r2SCAN run on amorphous In-Zn oxide (In:Zn = 5:1), In atom (bonded to 5 O; to 6 O without the defect; 2.06 Å from the defect) at an O vacancy (charge +2; the missing O was bonded to 3 In; nearest metals In at 2.1 Å, In at 2.1 Å, In at 2.7 Å, Zn at 3.0 Å and In at 3.8 Å) (remark: such values missed their lab check, which had only other elements; a learned potential made the glass) finished: quadrupole coupling constant C_Q of ¹¹⁵In = 237 MHz, EFG tensor asymmetry = 0.87
HSE06 on r2SCAN geometries run on a-Ga-Zn-O (cation ratio Ga:Zn = 5:1), Ga atom (bonded to 4 O at 1.80 to 1.90 Å), no defects, quench #8 (remark: such values missed their lab check; a learned potential made the glass) finished: NQCC C_Q for Ga-71 = -12.8 MHz
HSE06+D3(BJ)//r2SCAN+rVV10 run on a 6-atom Co cluster on α-cristobalite SiO2(101) with 4.9 NH2 per nm², unreacted with the surface (remark: the same calculation in r2SCAN+rVV10 missed its lab check; may include a change of the surface itself; the program warned about an electronic state; the surface is metastable, as it has a lower form; the flat form isn't level) finished: flat-lying to heaped or upright conversion energy = -1.15 eV
RPBE//rev-vdW-DF2 run on reaction AlH2(Cp)* → AlH2* + (Cp)* on Al-terminated Ni2Al3(10-11) (remark: an adsorbate's ring lies on the surface, and has nearly left its metal; an earlier saddle may be higher; no saddle was found on the path) finished: E_a along the proposed path (from the adsorbed reactant) = 0.01 eV
rev-vdW-DF2 run on Al(Me-amd) adsorbed on Al/Cu-terminated η2-CuAl(001) (axes b < c < a), Me-amd: N,N'-dimethylacetamidinate finished: nearest surface Cu distance from adsorbate Al = 2.38 angstrom, shortest bond from adsorbate Al to surface Al = 2.88 angstrom, nearest surface Al distance from adsorbate N = 2.03 angstrom, nearest surface Al distance from adsorbate C = 2.09 angstrom, intra-adsorbate Al–N bond length = 1.98 angstrom, maximum C–N bond distance in the adsorbate = 1.53 angstrom
r2SCAN+rVV10 run on single W adatom on a single pseudomorphic layer of Pt on Ir(111) (remark: the added element's arrangement is assumed) finished: adatom–surface-atom exchange energy = -3.217 eV
LAK on r2SCAN geometries run on amorphous In-Ga oxide (In:Ga = 3:1), O atom (neighbours Ga at 1.86 Å (which has 4 O), In at 2.07 Å (6 O), In at 2.09 Å (6 O); 2.92 Å from the defect) at an O vacancy (charge +2; the missing O was bonded to 4 In; nearest metals In at 2.5 Å, In at 2.6 Å, In at 2.7 Å, In at 2.8 Å and Ga at 2.9 Å) (remark: such values missed their lab check; a learned potential made the glass) finished: NQCC C_Q for ¹⁷O = 4.35 MHz, EFG tensor asymmetry = 0.39
PBEsol on r2SCAN geometries run on Ta2N (P-31m), Rh migration by the vacancy mechanism, on Ta's site, paired with a vacancy of Ta (remark: not checked against measurements) finished: impurity–vacancy binding energy (positive if attractive) = 0.47 eV
r2SCAN+rVV10 run on GaN(10-10), with one NH2 on each top Ga and one H on each top N, after replacing 1.0 NH2 per nm² by Cl, 0.99 nm² cell finished: E_vac(modified) − E_vac(unmodified), each relative to the potential deep in the slab = 0.42 eV
RPBE//rev-vdW-DF2 run on CH2NN(ads) on Pt(111) (remark: the same calculation in rev-vdW-DF2 missed its lab check) finished: energy of formation from CH4(g), NH3(g) and H2(g) = 3.91 eV
rev-vdW-DF2 run on SiHI2 on Si-terminated Mo3Si(110) with 5.9 I atoms per nm² preadsorbed, supercell area of 1.35 nm² (remark: this method missed its lab check on clean surfaces; the layer rearranges into a higher form than its reference, and a lower one may exist) finished: energy of formation from HI(g), SiH4(g) and H2(g) = -1.11 eV
PBEsol on HSE06 geometries run on HfO2 (Pca21), Sc on Hf's site next to a vacancy of O, charge +2, spin 1/2, on the O site with 3 Hf at a mean 2.10 Å, about C1 symmetry, nucleus: O with 4 Hf at 2.14 to 2.21 Å, 2.69 Å from the atom with the most spin (remark: the electron may be partly the host's own) finished: a_iso(¹⁷O) = 0.20 MHz, axial component of the ¹⁷O hyperfine tensor, (A∥ − A_iso)/2 = -3.25 MHz, electric quadrupole interaction constant eQV_zz/h of O-17 = -1.68 MHz, Voronoi spin population of the atom = 0.018 electrons